DFT results

Task: estimate the HSE06 hybrid DFT result for calcium rhenium fluoride (CaReF6) (R-3m).
Answer: formation energy -2.85 eV/atom

Task: estimate the DFT-LDA result for CuPt2NiAl4 (Cmmm) (remark: doubtful: it includes the strain energy of another functional's geometry).
Answer: formation energy -0.71 eV/atom

Task: estimate the r2SCAN meta-GGA result for C4H12Cl2CoN20 (P4nc) (at 8 GPa).
Answer: calculated electronic band gap 1.73 eV

Task: estimate the DFT (PBEsol) result for NbWFe2Co8 intermetallic (P-4m2) (+2.25% biaxial strain in the (100) plane).
Answer: total magnetic moment per atom 1.02 μB per atom

Task: estimate the r2SCAN meta-GGA result for magnesium yttrium nickel silicide (MgY2Ni4Si3) (P-4m2) (+1% biaxial strain in the (110) plane).
Answer: density of states within about 0.2 eV of the Fermi energy 0.623 states/eV per atom, energy relative to the unstrained structure 1.833 meV/atom and mean biaxial stress (tension positive) 1.945 GPa

Q: What does r2SCAN meta-GGA give for MnCr2Co3 intermetallic (C2/m) (remark: doubtful: a missing or small moment may come from starting with too little spin, or none)?
A: The formation energy is 0.33 eV/atom.

Q: What does GFN1-xTB (tight binding) give for karrooite (magnesium dititanate)?
A: The harmonic mean of the directional hole effective masses is 0.767 m₀.

Task: estimate the mBEEF result for Ca4SnSiO8 (Cmmm).
Answer: cell volume per atom 12.2 Å3/atom

Task: estimate the r2SCAN meta-GGA result for Pb2HgSe2Cl2 (C2/m) (on the lattice of Pb2HgS2Cl2).
Answer: harmonic mean of the directional hole effective masses 0.974 m₀

Task: estimate the DD-r2SCANH result for Mg6GeO8 (Fm-3m) (+1.6% biaxial strain in the (001) plane).
Answer: calculated lowest direct bandgap 7.822 eV

Task: estimate the BEEF-vdW result for Li4Nb4SO7 (Cm) (+2.25% biaxial strain in the (001) plane, other dimensions held) (remark: doubtful).
Answer: electron band mass 2.92 m₀

Q: What does MACE-MPA-0 (machine-learned potential) give for PbNbNO2 (P4/mmm) (at 6 GPa)?
A: The cell volume per atom is 13.5 Å3/atom.